DFT results

Q: What does r²SCAN give for Pu2Pt2Sn (P4/mbm)?
A: The electrons per atom (filled shells, Pu 6d) is 2.4, the band centre from the Fermi level (filled shells, Pu 6d) is -3.29 eV, the electrons per atom (filled shells, Pu 5f) is 5.3, the band centre from the Fermi level (filled shells, Pu 5f) is -1.10 eV, the electrons per atom (filled shells, Pt 5d) is 8.9 and the band centre from the Fermi level (filled shells, Pt 5d) is -3.62 eV.

Task: estimate the r²SCAN result for CO₇SiYb₂ (P1̄).
Answer: electrons per atom (filled shells, Yb 5d) 1.1, band centre from the valence band top (filled shells, Yb 5d) -3.69 eV, electrons per atom (filled shells, Yb 4f) 13, band centre from the valence band top (filled shells, Yb 4f) -1.55 eV, electrons per atom (filled shells, Si 3p) 0.9 and band centre from the valence band top (filled shells, Si 3p) -4.32 eV

Task: estimate the r²SCAN result for Ga₃In₃Mg (R3̄).
Answer: electrons per atom (filled shells, In 5s) 1.2, band centre from the Fermi level (filled shells, In 5s) -4.82 eV, electrons per atom (filled shells, In 5p) 1.9, band centre from the Fermi level (filled shells, In 5p) -3.81 eV, electrons per atom (filled shells, Ga 4s) 1.4 and band centre from the Fermi level (filled shells, Ga 4s) -5.19 eV

Q: What does r2SCAN+U give for F₈Li₂UY (I4̄)?
A: The electrons per atom (filled shells, Y 4d) is 0.9, the band centre from the valence band top (filled shells, Y 4d) is -7.75 eV, the electrons per atom (filled shells, U 6d) is 0.9, the band centre from the valence band top (filled shells, U 6d) is -7.71 eV, the electrons per atom (filled shells, U 5f) is 3.2 and the band centre from the valence band top (filled shells, U 5f) is -0.08 eV.

Q: What does r2SCAN+rVV10 give for FI₂La₂N (Ibam)?
A: The electrons per atom (filled shells, I 5p) is 5.3, the band centre from the valence band top (filled shells, I 5p) is -1.82 eV, the electrons per atom (filled shells, F 2p) is 5.5 and the band centre from the valence band top (filled shells, F 2p) is -5.51 eV.

Task: estimate the r²SCAN result for LaY2Pt (Cmcm).
Answer: electrons per atom (filled shells, La 5d) 2.4, band centre from the Fermi level (filled shells, La 5d) -1.43 eV, electrons per atom (filled shells, La 4f) 0.1, band centre from the Fermi level (filled shells, La 4f) -1.46 eV, electrons per atom (filled shells, Y 4d) 1.9 and band centre from the Fermi level (filled shells, Y 4d) -1.60 eV

Q: What does r²SCAN give for GeLaTi (I4/mmm)?
A: The electrons per atom (filled shells, Ge 4s) is 1.4, the band centre from the Fermi level (filled shells, Ge 4s) is -8.22 eV, the electrons per atom (filled shells, Ge 4p) is 3.2 and the band centre from the Fermi level (filled shells, Ge 4p) is -2.06 eV.

Task: estimate the r²SCAN result for Co₃H₈N₂₂ (P2₁/c).
Answer: electrons per atom (filled shells, Co 3d) 7.3, band centre from the valence band top (filled shells, Co 3d) -2.09 eV, electrons per atom (filled shells, N 2p) 3.4, band centre from the valence band top (filled shells, N 2p) -5.75 eV, electrons per atom (filled shells, H 1s) 0.4 and band centre from the valence band top (filled shells, H 1s) -7.88 eV

Q: What does r2SCAN+U give for Ba4Cu2Sc2O9 (Fmmm)?
A: The electrons per atom (filled shells, Ba 5p) is 5.9, the band centre from the valence band top (filled shells, Ba 5p) is -10.94 eV, the electrons per atom (filled shells, Cu 3d) is 9.3, the band centre from the valence band top (filled shells, Cu 3d) is -3.70 eV, the electrons per atom (filled shells, Sc 3d) is 1.3 and the band centre from the valence band top (filled shells, Sc 3d) is -2.20 eV.

Task: estimate the r²SCAN result for AlBa₂PdZn₆ (R3̄m).
Answer: electrons per atom (filled shells, Al 3p) 3.6 and band centre from the Fermi level (filled shells, Al 3p) -2.53 eV

Q: What does r²SCAN give for In₃Sn₃U₂ (Pmmm)?
A: The electrons per atom (filled shells, U 6d) is 2.9, the band centre from the Fermi level (filled shells, U 6d) is -2.97 eV, the electrons per atom (filled shells, U 5f) is 3.0, the band centre from the Fermi level (filled shells, U 5f) is -0.91 eV, the electrons per atom (filled shells, In 5s) is 1.1 and the band centre from the Fermi level (filled shells, In 5s) is -5.42 eV.

Task: estimate the r²SCAN result for NbPd₄Zn₅ (P4/mmm).
Answer: electrons per atom (filled shells, Nb 4d) 4.7, band centre from the Fermi level (filled shells, Nb 4d) -1.88 eV, electrons per atom (filled shells, Pd 4d) 9.6, band centre from the Fermi level (filled shells, Pd 4d) -3.29 eV, electrons per atom (filled shells, Zn 3d) 10 and band centre from the Fermi level (filled shells, Zn 3d) -7.41 eV

Q: What does r²SCAN give for As₆Ca₃HfZr₂ (C2/m)?
A: The electrons per atom (filled shells, Hf 5d) is 2.8, the electrons per atom (filled shells, Zr 4d) is 2.8, the electrons per atom (filled shells, As 4s) is 1.6, the band centre from the Fermi level (filled shells, As 4s) is -10.59 eV, the electrons per atom (filled shells, As 4p) is 4.3 and the band centre from the Fermi level (filled shells, As 4p) is -2.50 eV.

Q: What does r²SCAN give for C₂InNb₄Sn (P6̄m2)?
A: The electrons per atom (filled shells, Nb 4d) is 4.1, the band centre from the Fermi level (filled shells, Nb 4d) is -3.18 eV, the electrons per atom (filled shells, In 5s) is 1.1, the band centre from the Fermi level (filled shells, In 5s) is -5.92 eV, the electrons per atom (filled shells, In 5p) is 2.1 and the band centre from the Fermi level (filled shells, In 5p) is -3.16 eV.

Q: What does r²SCAN give for Al₃AuGa₄La₂ (P4̄m2)?
A: The electrons per atom (filled shells, La 5d) is 2.2, the band centre from the Fermi level (filled shells, La 5d) is -2.69 eV, the electrons per atom (filled shells, La 4f) is 0.2, the band centre from the Fermi level (filled shells, La 4f) is -1.73 eV, the electrons per atom (filled shells, Au 5d) is 9.5 and the band centre from the Fermi level (filled shells, Au 5d) is -5.33 eV.

Task: estimate the r²SCAN result for Fe₂Ir₆Ru (P1̄).
Answer: electrons per atom (filled shells, Fe 3d) 6.6, band centre from the Fermi level (filled shells, Fe 3d) -3.30 eV, electrons per atom (filled shells, Ru 4d) 7.3, band centre from the Fermi level (filled shells, Ru 4d) -3.18 eV, electrons per atom (filled shells, Ir 5d) 7.9 and band centre from the Fermi level (filled shells, Ir 5d) -3.89 eV